Simulation summary

Q: What does DFT (PBEsol) give for a Rb dopant on a K site in hexagonal KICl₂ (P6₃/mmc) (1-in-8 replacement)?
A: The theoretical widest gap near the Fermi level is 2.089 eV and the theoretical gap between filled and empty levels is 2.089 eV.

Q: What does DD-r2SCANH give for KPbP (P6₃mc)?
A: The theoretical widest gap near the Fermi level is 1.053 eV and the theoretical gap between filled and empty levels is 1.053 eV.

Q: What does hybrid DFT (HSE06) give for Cd₂Mn₃O₈ (C2/m) (remark: not the ground state)?
A: The theoretical widest gap near the Fermi level is 3.205 eV, the theoretical gap between filled and empty levels is 3.205 eV and the largest spin moment on one atom is 2.787 μB.

Task: estimate the hybrid DFT (HSE06) result for In₂Ga₃AlSb₆ (P4̄m2).
Answer: theoretical widest gap near the Fermi level 0.605 eV and theoretical gap between filled and empty levels 0.605 eV

Q: What does hybrid DFT (HSE06) give for Ac₂SH₄ (R3̄m)?
A: The theoretical widest gap near the Fermi level is 3.507 eV and the theoretical gap between filled and empty levels is 3.507 eV.

Task: estimate the hybrid DFT (HSE06) result for substitutional Te on the P site (Te_P) (site 2 of 5) in a sheet of AsP₅ (substituted fraction x = 1/25).
Answer: theoretical widest gap near the Fermi level 1.048 eV and theoretical gap between filled and empty levels 0.000 eV

Q: What does DFT (PBEsol) give for MgMnCr₄Se₈ (I4̄m2)?
A: The theoretical widest gap near the Fermi level is 0.528 eV and the theoretical gap between filled and empty levels is 0.528 eV.

Task: estimate the DFT (r2SCAN) result for NaBaZrNbO₆ (F4̄3m).
Answer: theoretical widest gap near the Fermi level 2.811 eV and theoretical gap between filled and empty levels 2.811 eV

Task: estimate the DFT (PBEsol) result for a neutral Zn vacancy (V_Zn) (site 4 of 6) in Zn₈SSe₇ (P1) (simulation box of 32 atoms).
Answer: theoretical widest gap near the Fermi level 1.391 eV and theoretical gap between filled and empty levels 0.000 eV

Q: What does DD-PBE0 give for a neutral Al-on-In antisite defect (Al_In) in InAl₃N₄ (P2₁) (simulation box of 32 atoms)?
A: The theoretical widest gap near the Fermi level is 4.418 eV and the theoretical gap between filled and empty levels is 4.418 eV.

Q: What does DD-r2SCANH give for substitutional Al on the Ga site (Al_Ga) in AgCd₂GaTe₄ (I4̄2m) (substituted fraction x = 1/4)?
A: The theoretical widest gap near the Fermi level is 1.612 eV and the theoretical gap between filled and empty levels is 1.612 eV.

Q: What does DFT (r2SCAN) give for a neutral Zr vacancy (V_Zr) (site 3 of 4) in Sr₄Zr₄O₁₁ (P1) (simulation box of 38 atoms)?
A: The theoretical widest gap near the Fermi level is 4.192 eV and the theoretical gap between filled and empty levels is 4.192 eV.

Task: estimate the hybrid DFT (HSE06) result for Ir substituting for Pt in PtN2 (Pa-3) (1 in 8).
Answer: theoretical widest gap near the Fermi level 1.895 eV and theoretical gap between filled and empty levels 0.000 eV

Q: What does HISS give for Ge substituting for O (site 1 of 2) in ZnTa2O6 (P42/mnm) (1 in 24)?
A: The theoretical widest gap near the Fermi level is 2.276 eV and the theoretical gap between filled and empty levels is 1.716 eV.
Experimentally, undoped ZnTa2O6 (Pbcn) has a band gap of 4.36 eV.

Task: estimate the hybrid DFT (HSE06) result for In₂Al₂AsSb₃ (Pm).
Answer: theoretical widest gap near the Fermi level 0.412 eV and theoretical gap between filled and empty levels 0.412 eV

Q: What does hybrid DFT (HSE06) give for Fe substituting for Cd in chalcopyrite CdGeAs2 (I-42d) (1 in 8)?
A: The theoretical widest gap near the Fermi level is 0.532 eV, the theoretical gap between filled and empty levels is 0.532 eV, the net spin moment of the cell is 4 μB and the largest spin moment on one atom is 3.469 μB.
In experiments on undoped CdGeAs2 (I-42d), the band gap is 0.53 eV (0 K).